Calculated properties

| Formula | System | Method | Remark | Result |
|---|---|---|---|---|
| HCl-mediated Mo–O bond scission in the MoO₃ model cluster MoO₂(OH)-OMoO₂OH in water | 3 additional explicit water molecules, 1 M preassociated etchant, incoming ligand binds to the metal first | ωB97M-V/SMD//B3LYP-D4 | this method missed its lab check; the metal has fewer neighbors than in many solids, so may react far more easily than its film; the metal may hold too few waters; ωB97M-V's barriers on metals are below measured ones; forms with a further bridge, which can be much lower, were left out | ΔE‡_elec(gas) contribution to ΔG‡ (25 °C) 40.5 kJ/mol; continuum solvation contribution to the Gibbs energy of activation at 25 °C 5.3 kJ/mol; ZPE part of the Gibbs barrier (25 °C) -6.1 kJ/mol; finite-temperature enthalpy correction to the Gibbs free energy barrier (without ZPVE) at 25 °C -1.6 kJ/mol; −TΔ‡S (25 °C) 2.6 kJ/mol |
| InGaZnO₄ (amorphous, quench rate = 3 K/ps) | O atom (bonded to 1 In, 1 Ga and 2 Zn; 2.80 Å from the defect) at an O vacancy with one H 2.2 Å away (charge -1; as H on metal; the missing O was bonded to 1 In, 1 Ga and 2 Zn; the metals nearest to the vacant site are Ga at 1.7 Å, Zn at 1.8 Å, Zn at 2.3 Å, In at 2.4 Å and Zn at 2.9 Å) | LAK on r²SCAN geometries | such values missed their lab check; a learned potential made the glass; metals trap two of the electrons, and in HSE06 such forms are almost never as stable as charge +1 | ¹⁷O NMR quadrupolar coupling parameter C_Q 2.10 MHz |